First-principles data

We ran r2SCAN+rVV10 on the Nb3Te(111)/MgGeO3(11-1) interface (remark: this method failed a lab check: work of separation) and found that its interface separation energy is 2.99 J/m².